Calculated properties

Compound & Symmetry & Case & Theory & Remark & Result & measured \\
\hline
ZrCo3Si2 & C2/m & neutral vacancy on the Si sublattice (7-fold site), relative to the pure elements, supercell of 36 atoms & r2SCAN+rVV10 & doubtful: it includes the strain energy of another functional's geometry & defect formation enthalpy ΔHf 3.10 eV & - \\
MnFeAl2 (100) & I-4m2 & slab thickness = 7.2 Å & DFT (LDA) & - & vacuum work function 4.69 eV & - \\
ordered In0.8Ga0.2P0.6As0.4 & Imm2 & - & DFT-r2SCAN & - & formation energy per atom -0.38 eV atom⁻¹ & - \\
Ca3Cu2O4Br2 & I4/mmm & - & r2SCAN+D3(BJ)-ATM & - & average volume per atom 15.8 Å^3/atom & - \\
ordered AlAs0.25P0.75 & Pm-3m & - & DFT-r2SCAN & - & alloy formation enthalpy from the Fm-3m parent compounds AlAs and AlP 14.19 meV per atom & - \\
ordered Ga0.75Al0.25As0.5Sb0.5 & P1 & neutral antisite Ga on the As sublattice (next to 1 Al and 3 Ga), 32-atom host supercell & DFT-PBEsol & - & calculated gap between the highest occupied and lowest unoccupied levels 0.000 eV & - \\
Hg2ZnS2Se & Cm & P substituting for S (site 4 of 4), 1-in-12 replacement & MS1 & doubtful: it includes the strain energy of another functional's geometry & substitution energy 1.60 eV & - \\
NbRuCo4 & F-43m & Zr substituting for Nb, 1-in-4 replacement & rVV10 & doubtful: it includes the strain energy of another functional's geometry & substitution energy -0.45 eV & - \\
FeRhPd (110) & P4/nmm & slab thickness = 5.7 Å & DFT-HSE06 & - & mean density of states in a window of roughly ±0.2 eV centred on EF 0.416 states/eV per atom; spin polarization near the Fermi level -51.66 %; largest single-site spin moment (m_max) 3.659 Bohr magnetons & - \\
Cd5Zn2Se2Te5 & R3m & - & HSE12 & - & calculated largest energy gap near the Fermi level 1.418 eV; calculated gap between the highest occupied and lowest unoccupied levels 1.418 eV & - \\
Ru5Si3 & P6_3/mcm & neutral vacancy on the Ru sublattice (14-fold site), 32-atom host supercell & DFT-HSE06 & - & mean density of states in a window of roughly ±0.4 eV centred on EF 0.405 states/eV per atom & - \\
Mn6Pt2PdNi & P4mm & - & N12 & doubtful & mean density of states in a window of roughly ±0.4 eV centred on EF 1.016 states/eV per atom; spin polarization near the Fermi level -3.20 %; largest single-site spin moment (m_max) 3.575 Bohr magnetons & - \\
Ba5Bi2O2 & C2/m & - & r2SCAN+D3(BJ)-ATM & - & average volume per atom 34.5 Å^3/atom & - \\
Ta3Ru4Al & R-3m & Mn substituting for Ta (8-fold site), 1-in-12 replacement & HISS & - & mean density of states in a window of roughly ±0.4 eV centred on EF 0.281 states/eV per atom; largest single-site spin moment (m_max) 4.393 Bohr magnetons & - \\
Mg5Bi (10-10) & R32 & slab thickness = 8.0 Å & DFT-HSE06 & - & mean density of states in a window of roughly ±0.2 eV centred on EF 0.349 states/eV per atom & - \\
V4ZnGeC2 & P-6m2 & B substituting for C, 1-in-8 replacement & DFT-PBEsol & - & mean density of states in a window of roughly ±0.4 eV centred on EF 0.639 states/eV per atom & - \\
CsGeSbBr6 & P312 & - & PET-MAD-S 1.6 (machine-learned potential) & - & lowest zone-centre optic mode frequency (negative when imaginary) -43.72 cm^-1 & - \\
Hf6BGe2 & P31m & neutral vacancy on the Hf sublattice (14-fold site), relative to the pure elements, supercell of 27 atoms & DFT-HSE06 & doubtful: it includes the strain energy of another functional's geometry & defect formation enthalpy ΔHf 4.18 eV & - \\
SnZrO3 & R-3 & freestanding sheet, 3-layer stack & DFT (LDA) & - & directionally averaged hole effective mass (harmonic mean) 0.595 m0 & - \\
Fe2NiTe2 & Ibam & freestanding sheet, 1 ML & rVV10 & - & net magnetization 1.02 μ_B/atom & - \\
YAgSTe & P2_1 & - & DFT-r2SCAN & - & average volume per atom 25.7 Å^3/atom & - \\
Hf3Mn2Ir (110) & P4/mmm & slab thickness = 8.9 Å & GAM & - & calculated band gap 0.00 eV & - \\
Ga3AlNAs3 & Pm & - & DFT-HSE06 & - & calculated gap between the highest occupied and lowest unoccupied levels 0.087 eV & - \\
Pu3Ga & Pm-3m & (111) surface, 7.7 Å film & DFT (LDA) & not the ground state; doubtful: differences from other cells or methods may come from unequal k-meshes, smearings or other settings & largest single-site spin moment (m_max) 4.895 Bohr magnetons & - \\
Cd2GeSe4 (101) & I-42m & slab thickness = 5.2 Å & DFT-HSE06 & - & calculated min. direct gap 3.067 eV & - \\
ordered Sn0.5Ge0.5O2 (001) & C2/m & slab thickness = 14.8 Å & HSE12 & - & calculated min. direct gap 4.657 eV & - \\
geikielite (MgTiO3) & R-3 & Bi substituting for Ti, 1-in-8 replacement & DFT (LDA) & - & calculated largest energy gap near the Fermi level 1.600 eV; calculated gap between the highest occupied and lowest unoccupied levels 0.083 eV & undoped MgTiO3 (geikielite, R-3): band gap = 3.7 eV \\
Al3N2P & Cmc21 & - & MACE-MPA-0 (machine-learned potential) & - & incompressibility 142 GPa & - \\
Rb4IrO4 & I4/m & neutral O vacancy, 36-atom cell & HSEsol & not the ground state & calculated gap between the highest occupied and lowest unoccupied levels 0.369 eV; total magnetic moment per cell 8 Bohr magnetons; largest single-site spin moment (m_max) 1.424 Bohr magnetons & - \\
Hf4SnC2Se & P-6m2 & Br substituting for Se, 1-in-4 replacement & DFT-HSE06 & doubtful & substitution energy 1.64 eV & - \\
Cu12Ga3Ge & Fmm2 & - & DFT-PBEsol & doubtful & alloy formation enthalpy from the Pmmn parent compounds Cu3Ge and Cu3Ga 0.064 meV per atom & - \\
ordered W0.5Mo0.5Al (110) & P4mm & slab thickness = 4.6 Å & mBEEF & - & vacuum work function 4.55 eV & - \\